bare Cu2O(111), C atom (bonded to 3 C and Ru; one of 2 alike) of intact adsorbed Ru(EtCp)2, coverage 0.81 per nm² | r²SCAN on r²SCAN+rVV10 geometries (remark: another termination may be more stable; the surface is metastable, as it has a lower form; less sure, as electrons probably drifted into a level that the hole pulls down) | final-state Bader charge of C, including the core-hole charge -1.18 e | increase in the adsorbate's Bader electron population with the core hole (an overestimate of the charge transfer) 0.19
ScAl (#221), copper diffusion via vacancies, on Sc's site, paired with a vacancy of Sc | r2SCAN meta-GGA (remark: not checked against measurements; may not be converged with the cell's size) | solute–vacancy binding energy (positive = attractive) 0.15 eV
rutile TiO$_2$, Hg$_\text{Ti}$, net spin 1 μB at charge -1 and 0 μB at charge -2 | HISS + one-dimensional multiphonon theory with HSE06 coupling (remark: one charge is never the lowest (negative U); depends on the cell's size; such values missed their lab check badly, and real capture can be far faster) | direct MPE electron capture cross section at 300 K (initial charge -1) 9.4e-24 cm²
the reaction iPr-amd* + H2O2* → HiPr-amd* + OOH* on Co(0001), HiPr-amd: N,N'-diisopropylacetamidine, iPr-amd: N,N'-diisopropylacetamidinate | harmonic transition-state theory on optB88-vdW//rev-vdW-DF2 (remark: the same calculation in rev-vdW-DF2 missed its lab check on barriers; the path may rise further; only an estimate, as no saddle converged; a reactant or product has no intact minimum; further bonds break past the saddle) | log10 k$_{fwd}$ (s⁻¹ per site, unit coverages) at 200 °C 8.0 | log10 k$_{fwd}$ (s⁻¹ per site, unit coverages) at 300 °C 8.5 | log10 k$_{fwd}$ (s⁻¹ per site, unit coverages) at 400 °C 8.8
rutile SnO$_2$, Y$_\text{Sn}$, charge 0, spin 1/2, about Cs symmetry, nucleus: Sn with 6 O at 2.06 to 2.08 Å, 4.74 Å from the atom with the most spin, mean of 2 alike | r²SCAN on HSE06 geometries | atomic spin population (Voronoi partitioning) -0.001 electrons
CH3CH(CH3)CH3 adsorbed on Al-terminated NiAl(100) | rev-vdW-DF2 (remark: this method missed its lab check on binding energies) | ΔG of adsorption at 200 °C and a pressure of 10 Pa, harmonic adsorbate model 0.70 eV | ΔG of adsorption at 300 °C and a pressure of 10 Pa, harmonic adsorbate model 0.91 eV | ΔG of adsorption at 400 °C and a pressure of 10 Pa, harmonic adsorbate model 1.12 eV
monoclinic HfO$_2$ (#14), (Ca$_\text{Hf}$ + Ta$_\text{Hf}$) complex, in its lowest form at each charge | DD-r²SCAN (remark: the pair may not be bound; the supercell may bias an open shell's anisotropy; not checked against measurements) | change in formation energy per unit tensile biaxial strain in the (001) plane for charge state -3 with the Fermi level at the valence band maximum -252 meV/% | strain derivative of the defect formation energy under uniaxial tension along [100], charge state -3, Fermi level at the VBM -201 meV/%
bare Pd(111), N atom (in C6H18N3Ti; bonded to 2 C and Ti) of the adsorbed product of the step Ti(NMe2)4 → Ti(NMe2)3* + NMe2*, coverage 0.95 per nm² | r²SCAN ΔSCF on r²SCAN+rVV10 geometries (remark: its lab check passed, but had no case like this; the product may have lower forms) | N 1s binding energy (referenced to the Fermi level, calibrated to one measured line) 397.77 eV